Calculated properties

α-cristobalite SiO2(101) with 4.9 single silanols per nm², reaction O-TaCl4* + H2O → O-TaCl3(OH)* + HCl (co-reactant's ligand exchange; following O-H* + TaCl5 → O-TaCl4* + HCl; the grafted Ta is bonded to one O and one OH of the surface), 1.63 nm² cell / r²SCAN+rVV10 / d(Ta–O) at the TS (bond formed): 1.90 Å / d(H–O) at the TS (bond formed): 0.98 Å / d(H–Cl) at the TS (bond formed): 1.34 Å / TS bond length of the shorter of the two O–H bonds that are cleaved: 1.59 Å / TS bond length of the longer of the two O–H bonds that are cleaved: 1.68 Å / d(Ta–Cl) at the TS (bond cleaved): 3.73 Å
Sc + Hf system (two neutral atoms in free space), lowest electronic state found, relative to the separate atoms / scalar-relativistic Hartree-Fock (remark: not checked against measurements; lacks spin-orbit coupling, which matters here) / pair potential V(r) at r = 1 Å: 143.6 eV / pair potential V(r) at r = 1.1 Å: 93.15 eV / pair potential V(r) at r = 1.2 Å: 61.91 eV / pair potential V(r) at r = 1.3 Å: 41.30 eV / pair potential V(r) at r = 1.4 Å: 27.71 eV / pair potential V(r) at r = 1.5 Å: 18.74 eV
Bi_S in free-standing monolayer 1T-SnS2 / dielectric-dependent range-separated hybrid r²SCAN (remark: a further charge may be stable) / thermodynamically stable charge state with the Fermi level at mid-gap: 1 e / stable charge state, max.: 2 e / lowest thermodynamically stable charge state: -1 e
organosilicate glass (SiCOH) with two methyl groups to three Si (modelled as Si27C18O45H54), reaction Si-O + HCl → Si-Cl + H-O of one molecule with one Si-O bond, at one 1.63 Å bond picked for a low transition state, with the attacked Si bonded to 3 O and 1 C, and the leaving O to 2 Si at an angle of 140° to the bond / transition-state theory on r²SCAN+rVV10 (remark: not checked against measurements; the glass is a bond-switching model; rough, as the saddle's unstable mode wasn't resolved; no tunnelling or back reaction) / log10 of the attempt frequency in s⁻¹ at 900 °C, including the zero-point energy factor: 11.1
Cl-terminated Si(001)-(2×1) with one subsurface P atom directly below the reaction site, reaction GeH4(g) + Cl* → H* + GeH3Cl(g) (exchange with a surface group; the two bonds swap partners) at a surface Si atom, 2.36 nm² cell / RPBE//r²SCAN+rVV10 (remark: not checked against measurements; a lower path may exist) / Ea from the adsorbed state: 1.88 eV / ΔETS with reactants at infinite separation as reference: 1.96 eV / reverse reaction barrier relative to the adsorbed product state: 0.83 eV
one silver atom on a suspended hexagonal BN single layer with one nitrogen monovacancy / rev-vdW-DF2 on r²SCAN+rVV10 geometries (remark: not checked against measurements) / Ea for penetration of the sheet from above, from the landing site: 3.52 eV / activation energy for passing through the sheet from below, starting from the landing site: 3.52 eV
gas-phase dissociative ionization e⁻ + SnH3(tBu) → SnH3 + tBu⁺ + 2 e⁻ / PBE0-D3(BJ)//ωB97X-D3(BJ) (remark: not checked against measurements) / thermodynamic threshold (T = 0 K): 9.08 eV
2H-MoTe2 (P63/mmc) with Re on 4.17% of the Mo sites (5.4×10²⁰ cm⁻³), bulk layered crystal, periodic array of neutral dopants, at the undoped r2SCAN+rVV10 lattice, site symmetry mm2, no spin-orbit coupling / r²SCAN on r²SCAN+rVV10 geometries (remark: not checked against measurements; another form is close in energy, and other methods may prefer it) / total spin moment per impurity: 1 μ_B / Re magnetic moment: 0.49 μ_B / magnetic moment μNN on the neighbors of Re: 0.01 μ_B
low-density amorphous InGaZnO4 (4.75 g/cm³), In atom (bonded to 4 O; to 5 O without the defect; 2.27 Å from the defect) at an O vacancy (charge 0; the missing O was bonded to 3 In; nearest metals In at 1.8 Å, In at 1.9 Å, In at 2.3 Å, Ga at 3.2 Å and Zn at 3.6 Å) / LAK on r²SCAN geometries (remark: such values missed their lab check, which had only other elements; a learned potential made the glass) / indium-115 quadrupolar coupling C_Q: -332 MHz
an isolated pair of neutral Al and Co atoms, lowest electronic state found, positive if the Co end is positive / scalar-relativistic r²SCAN / μ at 0.15 Å separation: -3.75 D / μ at 0.2 Å separation: -4.19 D / μ at 0.25 Å separation: -2.67 D / μ at 0.3 Å separation: -0.68 D / μ at 0.35 Å separation: -0.31 D / μ at 0.4 Å separation: -0.14 D
gas-phase reaction NbH3Cp2 → NbH2(cyclo[CCHCHCHCH])Cp + H2 / ωB97M(2)//PBE0-D3(BJ) (remark: not checked against measurements) / heat of reaction, ΔH, at 298 K: 256.6 kJ mol⁻¹
Ta_2 on single-layer WS2, lowest heaped or upright form / r²SCAN+rVV10 (remark: the heaped form may be barely stable, or a saddle) / minimum Ta–Ta distance within the cluster: 2.22 Å / minimum distance to surface S atoms: 2.52 Å / Q_Bader of the cluster: 0.60 e / cluster-projected net spin moment, Hirshfeld scheme: 0.4 μ_B / cluster–substrate binding energy excluding the relaxation of the detached cluster (positive = bound): 1.69 eV